First-principles data

Within DFT-r2SCAN, Zr3PtP in Cmcm is found to have a N(EF) including spin-orbit coupling of 0.47 per eV per atom and an E_coh with spin-orbit coupling of 6.18 eV/atom.

WMo3 in Cm was studied in DFT-r2SCAN, where its N(EF) including spin-orbit coupling equals 0.46 per eV per atom.